Relaxed structures from a DFT study of an ordered monolayer of the sulfonic acid C12H26O3S (R-SO3H → RSO3* + H*, R = dodecyl, H* on a surface anion) on bare AlN(10-10)

They can include metastable forms, forms that only their symmetry keeps from distorting, and reference structures, such as a clean host or a free molecule. Many lattices were held, and may come from another functional. Learned potentials proposed many of the starting structures, and made any amorphous part.

A slab (40 Al, 24 C, 52 H, 40 N, 6 O and 2 S atoms), relaxed in rev-vdW-DF2 with the first 40 atoms held:
164
Lattice="-13.2937 -1.4621 0 -0.3952 -5.8486 0 0 0 48" pbc="T T F"
N -5.389 -6.379 1
N -13.207 -4.917 1
N -2.651 -4.917 1
N -10.469 -3.455 1
N -7.731 -1.993 1
Al -12.383 -6.46 1.201
Al -9.645 -4.998 1.201
Al -6.907 -3.536 1.201
Al -4.17 -2.074 1.201
Al -1.432 -0.612 1.201
N -10.665 -6.383 1.84
Al -4.295 -5.133 1.763
N -7.927 -4.92 1.84
Al -12.113 -3.671 1.763
Al -1.557 -3.671 1.763
N -5.19 -3.458 1.84
Al -9.376 -2.209 1.763
N -13.008 -1.996 1.84
N -2.452 -1.996 1.84
Al -6.638 -0.747 1.763
N -4.031 -5.627 3.64
N -11.849 -4.165 3.64
N -1.293 -4.165 3.64
N -9.112 -2.703 3.64
N -6.374 -1.241 3.64
Al -10.961 -5.829 3.68
Al -0.405 -5.829 3.68
Al -8.223 -4.367 3.68
Al -5.485 -2.905 3.68
Al -2.747 -1.443 3.68
N -12.045 -7.092 4.535
Al -5.674 -5.846 4.512
N -9.308 -5.63 4.535
Al -2.936 -4.384 4.512
N -6.57 -4.168 4.535
Al -10.754 -2.921 4.512
Al -0.198 -2.921 4.512
N -3.832 -2.706 4.535
Al -8.017 -1.459 4.512
N -1.094 -1.244 4.535
N -5.391 -6.362 6.329
Al -9.586 -5.11 6.348
N -13.23 -4.895 6.339
N -2.66 -4.889 6.337
Al -6.848 -3.641 6.345
N -10.483 -3.435 6.327
N -7.746 -1.966 6.344
Al -1.375 -0.722 6.345
Al -12.328 -6.568 6.352
Al -4.099 -2.195 6.35
Al -7.033 -6.562 7.208
N -10.677 -6.351 7.225
Al -4.301 -5.107 7.223
N -7.927 -4.89 7.244
Al -12.134 -3.64 7.225
N -5.212 -3.436 7.243
Al -9.415 -2.177 7.214
N -13.039 -1.965 7.237
N -2.454 -1.974 7.246
Al -1.568 -3.655 7.265
N -4.024 -5.639 9.022
N -11.841 -4.155 9.013
Al -13.643 -7.289 9.069
Al -10.96 -5.841 9.085
Al -8.266 -4.398 9.065
N -1.302 -4.179 9.129
Al -5.416 -2.911 9.068
N -9.119 -2.724 9.059
Al -2.771 -1.493 9.063
N -6.352 -1.256 9.062
Al -8.094 -1.332 9.652
N -12.043 -7.071 9.883
Al -5.648 -5.846 9.88
N -9.305 -5.639 9.895
Al -13.436 -4.4 9.921
Al -3.007 -4.328 9.919
N -6.565 -4.188 9.887
Al -10.825 -2.83 9.877
N -3.826 -2.712 9.926
N -1.074 -1.287 9.892
H -6.694 -3.942 10.88
H -1.206 -0.973 10.864
O -10.696 -3.465 11.618
O -5.337 -5.993 11.681
O -3.008 -5.153 11.664
O -12.972 -4.444 11.728
H -10.967 -6.24 12.003
H -3.049 -2.018 12.233
S -4.129 -5.672 12.541
S -11.716 -4.112 12.513
C -11.026 -5.684 12.957
H -8.979 -5.001 13.002
H -8.495 -1.628 13.089
C -3.26 -1.428 13.145
H -11.789 -6.165 13.593
O -4.469 -4.776 13.612
H -4.205 -1.82 13.563
C -9.681 -5.54 13.662
H -1.53 -3.453 13.704
O -11.998 -3.302 13.667
H -1.221 -0.994 13.779
C -8.714 -1.066 14.021
C -2.145 -1.443 14.185
H -7.067 -6.25 14.357
H -6.59 -2.907 14.401
H -9.803 -4.939 14.581
C -1.874 -2.898 14.598
H -9.483 -1.658 14.553
H -13.473 -6.408 14.899
H -2.822 -3.377 14.901
C -7.458 -0.975 14.887
H -2.446 -0.841 15.06
C -6.926 -2.348 15.298
H -13.25 -3.892 15.473
C -0.835 -3.048 15.71
H -7.757 -2.941 15.728
H -8.092 -6.24 15.798
C -0.387 -4.502 15.893
H -5.006 -4.249 15.851
H -11.394 -2.143 15.914
H -4.929 -1.728 15.895
H -11.619 -5.501 16.342
H -1.215 -5.105 16.313
C -5.786 -2.293 16.316
C -5.324 -3.686 16.745
H -1.245 -2.663 16.663
C -12.438 -6.113 16.771
C -11.576 -1.713 16.917
H -9.666 -3.772 16.981
H -3.342 -5.552 17.103
H -6.187 -4.241 17.16
H -6.115 -1.716 17.204
H -9.488 -1.293 17.323
H -3.355 -3.057 17.389
H -12.392 -2.317 17.357
H -12.638 -5.683 17.773
C -4.187 -3.684 17.766
C -10.321 -1.867 17.776
C -9.895 -3.322 17.968
H -8.014 -5.388 18.107
C -3.664 -5.091 18.058
H -1.25 -1.096 18.256
H -4.492 -5.725 18.43
H -10.75 -3.899 18.37
H -7.833 -2.918 18.509
H -1.694 -4.463 18.7
H -4.523 -3.204 18.707
H -10.498 -1.409 18.768
C -8.694 -3.495 18.899
C -2.502 -5.135 19.051
C -8.285 -4.957 19.09
C -1.543 -0.695 19.244
H -9.16 -5.535 19.439
H -2.343 -1.362 19.615
H -6.241 -4.566 19.748
H -12.821 -1.563 19.825
H -8.934 -3.053 19.886
H -2.833 -4.73 20.027
C -7.127 -5.139 20.069
H -6.83 -6.197 20.154
C -0.344 -0.746 20.189
H -13.24 -3.231 20.285
H -7.403 -4.786 21.076
H -0.618 -0.396 21.198
